Calculated properties

RPBE//r²SCAN+rVV10 run on amorphous HfF4, reaction Hf* + 4 F* + Ga(NMe2)3(g) → Hf vacancy + HfF3(NMe2)(g) + GaF(NMe2)2(g) at a top Hf atom (originally bonded to 6 F), 1.39 nm² cell (remark: r2SCAN+rVV10 missed its lab check on which materials etch; one site of one small amorphous model) finished: ΔE_rxn per atom removed (overall reaction) = 0.97 eV